Computed values

Compound; Space group; Case; Functional; Median free path (heat carriers) [nm]; Median speed (heat carriers) [km/s]; Median lifetime (heat carriers) [ps]
Ba4PtTi2O10; Cmce; at 600 K; r2SCAN; 4.8; 2.4; 2.1